Simulation summary

At the HSE06 on r2SCAN geometries level, an In atom (neighbours O at 2.09, 2.15, 2.16, 2.21, 2.24 and 2.42 Å; nearest metal Ga at 3.06 Å; 4.04 Å from the defect) at an O vacancy holding one H (charge 0; as H on metal; the missing O was bonded to 1 In and 2 Zn; nearest metals Zn at 1.3 Å, Zn at 2.1 Å, In at 2.1 Å, Ga at 3.1 Å and Zn at 3.7 Å) in amorphous InGaZnO4 of low density (5.53 g/cm³) (remark: a learned potential made the glass; it may ionize in a larger cell; this form is never the stable one in HSE06) shows a net s spin on the atom (in its PAW sphere) of 0.006 electrons, a net p spin on the atom (in its PAW sphere) of 0.001 electrons and a net d spin on the atom (in its PAW sphere) of 0.000 electrons.